Computed values

Al-terminated CsCl-type NiAl(100) under a thin melt-quenched Al2O3 layer (layer areal density 50 atoms/nm², average of 2 samples, 131 Å² in-plane cell) was studied in r2SCAN + Boltzmann transport (remark: this method missed its lab check on pure metals; a learned potential made the layer), where its diffuseness 1 - p of electron scattering (share of drift momentum lost, 0 if specular) equals 0.675 and its added resistivity times thickness per surface of a thick film equals 7.67 μΩ cm nm.
Within PBEsol + Boltzmann transport, D513 Ni2Al3(11-20) with a flat, clean surface (primitive surface cell) (remark: the same calculation in r2SCAN missed its lab check on pure metals) is found to have a diffuseness 1 - p of electron scattering (share of drift momentum lost, 0 if specular) of 0.107, an added resistivity times thickness per surface of a thick film (averaged over current directions) of 2.98 μΩ cm nm, an added resistivity times thickness per surface of a thick film (current along [0001]) of 3.27 μΩ cm nm, an added resistivity times thickness per surface of a thick film (current along [1-100]) of 2.69 μΩ cm nm, a diffuseness 1 - p of electron scattering (share of drift momentum lost, 0 if specular) (before relaxation) of 0.119 and an added resistivity times thickness per surface of a thick film (if it were fully diffuse) of 27.80 μΩ cm nm.
Within LAK + Boltzmann transport, bcc Mo(211) roughened by 0.5 monolayer of its own atoms on random lattice sites (averaged over 2 configurations, surface cell area 146 Å²) (remark: the same calculation in r2SCAN missed its lab check) is found to have a diffuseness 1 - p of electron scattering (share of drift momentum lost, 0 if specular) of 0.775, an added resistivity times thickness per surface of a thick film (averaged over current directions) of 9.19 μΩ cm nm, an added resistivity times thickness per surface of a thick film (current along [1-1-1]) of 7.94 μΩ cm nm and an added resistivity times thickness per surface of a thick film (current along [01-1]) of 10.44 μΩ cm nm.
Within PBEsol + Boltzmann transport, Al/Ni-terminated Cmmm Ni5Al3(110) with a flat, clean surface (primitive surface cell, with the a axis shorter than b) (remark: the same calculation in r2SCAN missed its lab check on pure metals) is found to have a diffuseness 1 - p of electron scattering (share of drift momentum lost, 0 if specular) of 0.899, an added resistivity times thickness per surface of a thick film (averaged over current directions) of 20.93 μΩ cm nm, an added resistivity times thickness per surface of a thick film (current along [001]) of 15.90 μΩ cm nm, an added resistivity times thickness per surface of a thick film (current along [1-10]) of 26.03 μΩ cm nm, a diffuseness 1 - p of electron scattering (share of drift momentum lost, 0 if specular) (before relaxation) of 0.874 and an added resistivity times thickness per surface of a thick film (if it were fully diffuse) of 23.28 μΩ cm nm.
Within LAK + Boltzmann transport, Si-terminated RhSi(100) surface, MnP structure type, atomically flat and clean (termination whose next layer down is (Si) at a depth of 0.73 Å, minimal surface unit cell) (remark: the same calculation in r2SCAN missed its lab check on pure metals) is found to have a diffuseness 1 - p of electron scattering (share of drift momentum lost, 0 if specular) of 0.644, an added resistivity times thickness per surface of a thick film (averaged over current directions) of 15.73 μΩ cm nm, an added resistivity times thickness per surface of a thick film (current along [010]) of 7.41 μΩ cm nm, an added resistivity times thickness per surface of a thick film (current along [001]) of 24.25 μΩ cm nm, a diffuseness 1 - p of electron scattering (share of drift momentum lost, 0 if specular) (before relaxation) of 0.695 and an added resistivity times thickness per surface of a thick film (if it were fully diffuse) of 24.41 μΩ cm nm.
Within LAK + Boltzmann transport, Al-terminated CsCl-type NiAl(111) under a thin melt-quenched SiO2 layer (layer areal density 40 atoms/nm², average of 2 samples, 128 Å² in-plane cell) (remark: the same calculation in r2SCAN missed its lab check on pure metals; a learned potential made the layer) is found to have a diffuseness 1 - p of electron scattering (share of drift momentum lost, 0 if specular) of 0.852 and an added resistivity times thickness per surface of a thick film of 13.52 μΩ cm nm.
Within r2SCAN + Boltzmann transport, F/Ir(110) (fcc) with one F adatom per cell (surface unit cell of area 125 Å²) (remark: this method missed its lab check) is found to have a diffuseness 1 - p of electron scattering (share of drift momentum lost, 0 if specular) of 0.542, an added resistivity times thickness per surface of a thick film (averaged over current directions) of 3.79 μΩ cm nm, an added resistivity times thickness per surface of a thick film (current along [1-10]) of 2.75 μΩ cm nm, an added resistivity times thickness per surface of a thick film (current along [001]) of 4.82 μΩ cm nm, a diffuse-scattering cross-section per defect of 8.2 Å² and a rise in resistivity times thickness over the clean surface's, scaled to one defect per nm² of 0.57 μΩ cm nm.
Within r2SCAN + Boltzmann transport, L10 TiAl(111) under a thin melt-quenched Al2O3 layer (layer areal density 49 atoms/nm², average of 2 samples, 111 Å² in-plane cell) (remark: this method missed its lab check on pure metals; a learned potential made the layer) is found to have a diffuseness 1 - p of electron scattering (share of drift momentum lost, 0 if specular) of 0.899, an added resistivity times thickness per surface of a thick film (averaged over current directions) of 16.40 μΩ cm nm, an added resistivity times thickness per surface of a thick film (current along [1-10]) of 11.63 μΩ cm nm and an added resistivity times thickness per surface of a thick film (current along [11-2]) of 21.17 μΩ cm nm.
PtSi(010) (MnP structure type) with a single C atom adsorbed per surface supercell (surface unit cell of area 134 Å²) was studied in PBEsol + spin-orbit coupling + Boltzmann transport (remark: the same calculation in r2SCAN missed its lab check on pure metals), where its diffuseness 1 - p of electron scattering (share of drift momentum lost, 0 if specular) equals 0.746, its added resistivity times thickness per surface of a thick film (averaged over current directions) equals 20.70 μΩ cm nm, its added resistivity times thickness per surface of a thick film (current along [100]) equals 21.22 μΩ cm nm, its added resistivity times thickness per surface of a thick film (current along [001]) equals 20.04 μΩ cm nm, its diffuse-scattering cross-section per defect equals 57.6 Å² and its rise in resistivity times thickness over the clean surface's, scaled to one defect per nm² equals 15.98 μΩ cm nm.
CsCl-type RuAl(110) roughened by a half-monolayer strip of its own atoms between two straight steps (step separation ~12.7 Å, 76 Å² surface supercell) was studied in r2SCAN + Boltzmann transport (remark: this method missed its lab check on pure metals), where its diffuseness 1 - p of electron scattering (share of drift momentum lost, 0 if specular) equals 0.640, its added resistivity times thickness per surface of a thick film (averaged over current directions) equals 6.98 μΩ cm nm, its added resistivity times thickness per surface of a thick film (current along [001], parallel to the steps) equals 1.24 μΩ cm nm and its added resistivity times thickness per surface of a thick film (current along [1-10], across the steps) equals 12.76 μΩ cm nm.
clean and atomically smooth fcc Rh(322) surface (smallest surface unit cell) was studied in LAK + Boltzmann transport (remark: the same calculation in r2SCAN missed its lab check), where its diffuseness 1 - p of electron scattering (share of drift momentum lost, 0 if specular) equals 0.833, its added resistivity times thickness per surface of a thick film (averaged over current directions) equals 4.52 μΩ cm nm, its added resistivity times thickness per surface of a thick film (current along [01-1]) equals 4.03 μΩ cm nm, its added resistivity times thickness per surface of a thick film (current along [4-3-3]) equals 5.00 μΩ cm nm, its diffuseness 1 - p of electron scattering (share of drift momentum lost, 0 if specular) (before relaxation) equals 0.804 and its added resistivity times thickness per surface of a thick film (if it were fully diffuse) equals 5.42 μΩ cm nm.
O/Ru(11-20) (hcp Ru) at 3.8 O atoms/nm² after random deposition and annealing (averaged over 2 configurations, surface cell area 80 Å²) was studied in PBEsol + Boltzmann transport (remark: the same calculation in r2SCAN missed its lab check), where its diffuseness 1 - p of electron scattering (share of drift momentum lost, 0 if specular) equals 0.709, its added resistivity times thickness per surface of a thick film (averaged over current directions) equals 5.48 μΩ cm nm, its added resistivity times thickness per surface of a thick film (current along [0001]) equals 3.09 μΩ cm nm and its added resistivity times thickness per surface of a thick film (current along [1-100]) equals 7.88 μΩ cm nm.